## bixbyite indium oxide (Ia-3, no. 206), indium vacancy complexed with tin replacing indium, on the In site with 6 O neighbours at a mean 2.18 Å and the In site with 6 O neighbours at a mean 2.19 Å, net spin 2 μB at charge +2 and 1 μB at charge +1
HSE06 results
remark: such values missed their lab check
ΔE_rel at q = +2, initial geometry q = +1: 0.84 eV
Huang–Rhys factor on the q = +2 potential energy surface, starting from the q = +1 structure: 26
effective phonon energy at charge +2, +2/+1 configuration coordinate: 27 meV
ΔE_rel at q = +1, initial geometry q = +2: 1.09 eV
Huang–Rhys factor on the q = +1 potential energy surface, starting from the q = +2 structure: 31
effective phonon energy at charge +1, +2/+1 configuration coordinate: 31 meV

## conversion of [Zr(OH)2(H2O)6]²⁺ to [Zr(C3H4O3)(H2O)6]²⁺ in water with uptake of one C3H6O3 and loss of 2 H2O, ligand, in any protonation state: L-lactate
r2SCAN-D4/SMD//B3LYP-D4 with 12 explicit outer waters results
remark: not checked against measurements, and ωB97M-V/SMD's mean absolute error on binding constants is 2.5 log units
common logarithm of the reaction equilibrium constant at 25 °C: 6.8

## m-zirconia, chlorine replacing oxygen, on the O site with 3 Zr neighbours at a mean 2.09 Å, net spin 1 μB at charge 0 and 0 μB at charge -1
HISS results
remark: a lower electronic state was found; the host also self-traps holes; such values missed their lab check
0 K emission peak width (FWHM) for capture of a VBM hole by the -1 charge state: 0.49 eV

## Ta2C (P-3m1), Mg migration by the vacancy mechanism, on Ta's site, paired with a vacancy of Ta
r²SCAN results
remark: not checked against measurements
vacancy–solute binding energy, positive for attraction: 0.74 eV

## wurtzite gallium nitride, phosphorus replacing nitrogen complexed with iron replacing gallium, charge 0, spin 5/2, about C3v symmetry, nucleus: Ga with 4 N at 1.96 to 1.97 Å, 5.54 Å from the atom with the most spin
PBEsol on HSE06 geometries results
⁶⁹Ga quadrupole coupling constant: 4.62 MHz
net unpaired spin inside the atomic Voronoi polyhedron: 0.005 electrons

## quartz (silica) (P3_221, no. 154), phosphorus replacing silicon complexed with phosphorus replacing silicon, net spin 1 μB at charge +1 and 0 μB at charge 0
HISS + one-dimensional multiphonon theory with HSE06 coupling results
remark: one charge is never the lowest (negative U); one vibration describes it poorly; such values missed their lab check badly, and real capture can be far faster
σ_p(T = 300 K) for direct multiphonon capture of a hole at a defect of charge 0: 3.4e-23 cm²

## ordered Hf0.5Zr0.5O2 (Pc, no. 7), carbon replacing oxygen, polar orthorhombic phase, Hf and Zr in alternate (001) planes, charge +3, at a 4-fold site of O, C1 symmetry
HSE06 at r2SCAN's lattice results
⟨d(C–O)⟩ over 2 O neighbors of the defect C: 1.381 Å

## amorphous gallium zinc oxide with an atomic Ga:Zn ratio of 1:1, Ga atom (with a share of the trapped electrons; neighbours O at 1.87, 1.89 and 1.90 Å; nearest metal Ga at 2.54 Å; 1.51 Å from the defect) at an O vacancy (charge 0; the missing O was bonded to 3 Ga; nearest metals Ga at 1.5 Å, Ga at 1.9 Å, Ga at 2.1 Å, Zn at 3.2 Å and Zn at 3.6 Å)
r²SCAN results
remark: such values missed their lab check; a learned potential made the glass; includes a lasting rearrangement of the glass
⁷¹Ga quadrupole coupling constant (C_Q): -13.3 MHz
EFG tensor asymmetry: 0.59

## near-interfacial Al atom occupying one Si site in a stack of SiO2 on the polar planes of 4H-SiC, 5.9 Å into the 4H-SiC from interface 1, the Si face, (0001), of 4H-SiC against SiO2, at a site bonded to 4 C
r²SCAN results
remark: one site in one model; shallow levels aren't counted
equilibrium defect charge at E_F − E_V = 0, referenced to the 4H-SiC valence band: 0.00 e
thermodynamically stable charge state with the Fermi level at the 4H-SiC CBM: -1 e

## SiH3N(CH3)2 adsorbed on Si-terminated TaSi2(10-12) precovered with 6.5 I per nm², 1.53 nm² cell
optB88-vdW//rev-vdW-DF2 results
remark: the same calculation in rev-vdW-DF2 missed its lab check on clean surfaces; the surface itself rearranges; an adsorbed state may be short-lived; it may split as it lands; the search may have missed a lower arrangement of the layer; it binds differently on the clean surface
coverage-induced change in adsorption energy from the clean surface (positive if weaker): 0.90 eV

## cubic CdSe (cadmium selenide) (F-43m, no. 216), (1 0 0) surface, 18.4 Å slab, with a stepped cut in a cell of 6.13 × 6.13 Å, for the Cd atom 1.71 Å below the outermost atom
r²SCAN results
remark: may depend on the slab's thickness
net Bader charge: 0.76 e
shortest cadmium-selenium distance: 2.665 Å

## amorphous gallium zinc oxide with an atomic Ga:Zn ratio of 5:1, O atom (bonded to 2 Ga and 1 Zn at 1.83 to 1.88 Å), defect-free, quenched sample 8
r2SCAN with semicore states results
remark: such values missed their lab check; a learned potential made the glass
¹⁷O quadrupole coupling constant (C_Q): 4.77 MHz

## clean Si(100)-p(2×2) asymmetric-dimer surface after addition of 10.2 Cl/nm², one impact of a neutral 25 eV Xe atom, incident along the normal, on a line that passes 1.55 Å from Cl 0.7 Å below the top and 1.81 Å from Cl 1.9 Å below the top, slab at 0 K
PBEsol on r2SCAN geometries results
remark: not checked against measurements; one trajectory, not a mean
total-energy difference, final state (relaxed slab, departed species at rest) minus initial state (undisturbed slab, free projectile): 2.85 eV

## a-InGaZnO4, O atom (bonded to 2 Ga and 2 Zn; 3.35 Å from the defect) at an O vacancy with one H 2.7 Å away (charge -1; as H on metal; the missing O was bonded to 1 In and 3 Zn; the metals nearest to the vacant site are In at 1.4 Å, Zn at 2.2 Å, Zn at 2.4 Å, Zn at 3.0 Å and In at 3.2 Å)
HSE06 on r2SCAN geometries results
remark: such values missed their lab check; a learned potential made the glass; metals trap two of the electrons, and in HSE06 such forms are almost never as stable as charge +1; includes a lasting rearrangement of the glass; the sign means little, as η is near 1
¹⁷O quadrupole coupling constant (C_Q): -4.48 MHz

## rhombohedral perovskite lanthanum aluminate, copper replacing aluminum, net spin 1 μB at charge +1 and 2 μB at charge 0
DD-r2SCAN results
remark: from an extrapolated curve; such values missed their lab check
ΔE_rel at q = +1, initial geometry q = 0: 0.70 eV
Huang–Rhys factor on the q = +1 potential energy surface, starting from the q = 0 structure: 14

## cubic SiC (silicon carbide) (F-43m, no. 216), Mg on Si's site at the C core of the 30° Shockley partial, Burgers vector 1/6⟨112⟩, line along ⟨110⟩, glide plane (111), core structure: glide set, with its core atoms paired along the line, one defect per 12.3 Å of line
HSE06 on r2SCAN geometries results
remark: not checked against measurements
stable q (core site, E_F − E_V = E_g/2): -1 e
equilibrium charge state q in the bulk for E_F = E_VBM + E_g/2: -1 e
Fermi level above the bulk VBM at which the defect at the core changes between charge states 0 and -1: 0.96 eV
Fermi level above the bulk VBM at which the defect at the core changes between charge states -1 and -2: 1.84 eV
Fermi level above the bulk VBM at which the defect in the bulk changes between charge states +1 and 0: 0.48 eV
Fermi level above the bulk VBM at which the defect in the bulk changes between charge states 0 and -1: 0.80 eV

## amorphous indium gallium zinc oxide with an atomic ratio of In:Ga:Zn = 4:1:1, Zn atom (bonded to 4 O; 2.43 Å from the defect) at interstitial H (charge -1; as a hydroxyl; nearest metals Zn at 2.4 Å, In at 2.6 Å, In at 2.7 Å, In at 3.0 Å and In at 3.3 Å)
r²SCAN results
remark: not checked against measurements; a learned potential made the glass; metals trap two of the electrons, and in HSE06 such forms are almost never as stable as charge +1; includes a lasting rearrangement of the glass; without the cell's charged background, about 0.2 eV higher per unit of positive charge; with the core hole its sign may differ
Zn 1s BE shift (initial state only) vs. mean Zn BE of the defect-free film: 0.56 eV
initial-state zinc 1s core-electron binding energy minus that of the same atom without the defect: 0.59 eV

## rutile tin dioxide, zinc replacing tin, charge +1, spin 3/2, about Cs symmetry, nucleus: Sn with 6 O at 2.00 to 2.16 Å, 2.16 Å from the atom with the most spin, mean of 2 alike
r2SCAN on HSE06 geometries results
remark: a lower, rearranged state exists
net unpaired spin inside the atomic Voronoi polyhedron: -0.007 electrons

## orthorhombic MoN (molybdenum mononitride) (Pnma, no. 62), vacancy-mediated migration of hafnium, on Mo's site, paired with a vacancy of Mo, axes b < c < a
RPBE on r2SCAN geometries results
remark: the same calculation in r2SCAN missed its lab check; the perfect host can distort, which makes this less sure; a structure wasn't relaxed in its final electronic state
activation energy of diffusion at a fixed vacancy concentration: 2.46 eV

## Ru (P63/mmc), cleavage through a sheet of Mo on Ru sites in the (0001) plane, 3.95 Mo per nm² or 1 per 4 primitive cells of the plane, neutral cell, cut between atomic planes 2.13 Å apart
r²SCAN results
decohesion energy without relaxation at a separation of 2.2 Å beyond the equilibrium interplanar spacing: 5.437 J m-2
unrelaxed cleavage energy at full separation: 5.959 J m-2

## the reaction CHCN* → CH* + CN* on Al-terminated NiAl(100)
harmonic transition-state theory on RPBE//rev-vdW-DF2 results
log₁₀ of the forward rate constant k_f (s⁻¹) at 200 °C: -5.0
log₁₀ of the forward rate constant k_f (s⁻¹) at 300 °C: -1.8
log₁₀ of the forward rate constant k_f (s⁻¹) at 400 °C: 0.4
log10 of the reverse rate coefficient in s⁻¹ per surface site at 300 °C, for unit coverages of the reacting species: 0.3

## NbSi2 (P6222), Fe migration by the interstitial mechanism
PBEsol on r2SCAN geometries results
remark: not checked against measurements
activation energy for migration in the [001] direction: 2.33 eV
migration energy for three-dimensional diffusion: 2.52 eV
dissolution energy of Fe at the rate-limiting saddle point (reference: bulk iron): 3.71 eV

## W2C (P-31m), dissolved Ta, rich limits set by the pure elements or spontaneous vacancies, ignoring other compounds
PBEsol on r2SCAN geometries results
remark: not checked against measurements
W-rich equilibrium activation enthalpy of interstitial diffusion, with its most stable site as the zero of energy: 8.30 eV
C-rich equilibrium activation enthalpy of interstitial diffusion, with its most stable site as the zero of energy: 8.40 eV

## Si4O5N2 on Si(001), Si atom (bonded to 1 H at 1.53 Å, 1 O at 1.64 Å and 2 Si at 2.35 to 2.38 Å; 2.2 Å from the defect's centre; 1.0 Å into the Si from the interface) at a regular Si-Si bond with added F (charge 0; spin moment 1 μB; 0.9 Å into the Si from the interface) in a stack
PBEsol ΔSCF on HSE06 geometries results
remark: atoms' shifts narrowly missed their lab check; one small model of the interface; the mean of any spin-split line; a bond of the stack has broken; the frozen core made Si's shifts 12% too large in test molecules
Si 2p core-level binding-energy shift ΔE_B from the average peak position inside the pristine silicon: 0.92 eV

## hydroxylated wurtzite ZnO(0001) surface with 5.6 OH per nm² in bridge sites, surface Zn atom (bonded to 3 O, and to N of the adsorbate; 1.2 Å below the adsorbate-free surface's top heavy atom; one of 2 alike) beside the adsorbed product of the step OH* + NH3 → NH2* + H2O, coverage 0.92 per nm²
r2SCAN ΔSCF on r2SCAN+rVV10 geometries results
remark: the slab has an unscreened polarization field; the product may have lower forms
Zn 2p3/2 final-state shift vs. the substrate line: 0.03 eV

## zinc-blende cadmium telluride (F-43m, no. 216), indium replacing cadmium, in the growth that favours it most, with chemical potentials relative to the elements of 0 eV for In and -0.16 eV for Cd
r2SCAN+rVV10 with HSE06 band edges results
remark: not checked against measurements
charge-state +1 formation energy (E_F at the VB maximum): -0.83 eV
charge-state -1 formation energy (E_F at the VB maximum): 2.63 eV
E_form (E_F at midgap): -0.05 eV

## homogeneous gas reaction in which MoH2Cl3 and SiH4 swap ligands to yield MoH3Cl2 and SiH3Cl
ωB97X-D3(BJ) results
distance between the Mo and Cl atoms of the reacting bond in the first reactant: 2.25 Å
Mayer bond order in reactant 1 of the Mo–Cl bond involved in the reaction: 1.08
Hirshfeld partial charge on the Mo atom of the first reactant: 0.56 e
length of the silicon–hydrogen bond that reacts in the second reactant: 1.48 Å
MBO(Si–H) for the reacting bond in the second reactant: 0.96
Hirshfeld charge of the silicon atom in the second reactant: 0.29 e

## Bi segregated to the coincidence interface between Cu(111) and Al-terminated wurtzite AlN(0001), one solute atom per 0.72 nm², matched at 13:9 surface cells, rotated by 13.9°, AlN strained by -2.2% and -2.2%
PBEsol results
remark: the same calculation in r2SCAN missed its lab check; an idealized interface, with no sites tried inside the AlN; the conductor would break within itself first; includes a transfer of charge that parted faces wouldn't have
Rice-Wang change in work of separation per solute atom, solute on the AlN fracture surface (negative if embrittling): -3.16 eV

## ferroelectric orthorhombic hafnium oxide, oxygen self-interstitial, net spin 0 μB at charge 0 and 1 μB at charge -1
HSE06 results
remark: one charge is never the lowest (negative U)
mass-weighted lattice relaxation ΔQ between the 0 and -1 charge states: 4.14 amu^½ Å
ΔR_max between charge states 0 and -1: 0.42 Å

## pre-reaction complex of the gas-phase protolysis Al(CH3)(OH)Cl + H2O → Al(OH)2Cl + CH4, singlet
ωB97X-D3(BJ) results
scissile Al–C bond distance: 1.94 Å
MBO of the Al–C bond that breaks in the reaction: 1.09
scissile H–O bond distance: 0.97 Å
MBO of the H–O bond that breaks in the reaction: 0.93
distance between the Al and O atoms that become bonded in the reaction: 1.98 Å
Mayer bond order of the Al–O bond formed in the reaction: 0.52

## amorphous indium gallium zinc oxide with an atomic ratio of In:Ga:Zn = 2:1:2, O atom (bonded to 3 In and 1 Zn; 3.79 Å from the defect) at an O vacancy holding one H (charge +1; as H on metal; the missing O was bonded to 2 Ga and 1 Zn; nearest metals Ga at 1.7 Å, Zn at 2.1 Å, Ga at 2.8 Å, Zn at 2.9 Å and In at 3.4 Å)
HSE06 on r2SCAN geometries results
remark: such values missed their lab check; a learned potential made the glass; includes a lasting rearrangement of the glass
¹⁷O quadrupole coupling constant (C_Q): -2.47 MHz

## SnF4(001), reaction Sn* + 4 F* + 4 H2O(g) → Sn vacancy + Sn(OH)4(g) + 4 HF(g) at a top Sn atom (originally bonded to 6 F), 1.65 nm² cell
r2SCAN+rVV10 results
remark: this method missed its lab check on which materials etch
overall ΔE per removed atom: 5.71 eV